HSE06 on r2SCAN geometries predicts that an O atom (bonded to 2 Ga and 1 Zn; 3.18 Å from the defect) at interstitial H (charge +1; as a hydroxyl; nearest metals Ga at 2.4 Å, Zn at 2.5 Å, Ga at 2.6 Å, Zn at 3.1 Å and Zn at 3.1 Å) in non-crystalline Ga-Zn oxide of metal composition Ga:Zn = 1:1 (remark: such values missed their lab check; a learned potential made the glass; includes a lasting rearrangement of the glass) has a ¹⁷O quadrupole coupling constant (C_Q) of 5.76 MHz.

LAK on r2SCAN geometries predicts that an O atom (bonded to 3 In and 1 Ga; 3.15 Å from the defect) at an O vacancy with one H 2.8 Å away (charge -1; as H on metal; the missing O was bonded to 2 In and 2 Ga; the metals nearest to the vacant site are In at 1.8 Å, Ga at 1.9 Å, In at 2.2 Å, Ga at 2.5 Å and Ga at 3.6 Å) in non-crystalline In-Ga oxide of metal composition In:Ga = 2:1 (remark: such values missed their lab check; a learned potential made the glass; metals trap two of the electrons, and in HSE06 such forms are almost never as stable as charge +1; includes a lasting rearrangement of the glass) has a ¹⁷O quadrupole coupling constant (C_Q) of 1.94 MHz.

HSE06 on r2SCAN geometries predicts that an O atom (bonded to 1 In and 3 Ga; 2.52 Å from the defect) at an O vacancy holding two H (charge +2; as one H on metal and a hydroxyl; the missing O was bonded to 1 In and 2 Ga; nearest metals Ga at 1.9 Å, In at 2.2 Å, Ga at 2.5 Å, Ga at 2.8 Å and Ga at 3.6 Å) in amorphous In-Ga oxide (In:Ga = 1:2) (remark: such values missed their lab check; a learned potential made the glass; the sign means little, as η is near 1) has a ¹⁷O quadrupole coupling constant (C_Q) of 1.81 MHz.

LAK on r2SCAN geometries gives an O atom (bonded to 2 In and 1 Ga at 1.90 to 2.15 Å) in non-crystalline In–Ga–Zn oxide with [In]:[Ga]:[Zn] = 3:2:1 (defect-free, quenched sample 3) (remark: such values missed their lab check; a learned potential made the glass) a ¹⁷O quadrupole coupling constant (C_Q) of 3.35 MHz.

DFT (r2SCAN) gives an O atom (bonded to 4 Zn; 2.92 Å from the defect) at interstitial H (charge -1; as H on metal; nearest metals Zn at 1.7 Å, Zn at 2.0 Å, Zn at 2.4 Å, Zn at 2.5 Å and Zn at 2.9 Å) in non-crystalline Ga-Zn oxide of metal composition Ga:Zn = 1:5 (remark: such values missed their lab check; a learned potential made the glass; usually not the lowest form at this charge; the sign means little, as η is near 1) a ¹⁷O quadrupole coupling constant (C_Q) of -2.29 MHz and an electric field gradient asymmetry parameter of 0.98.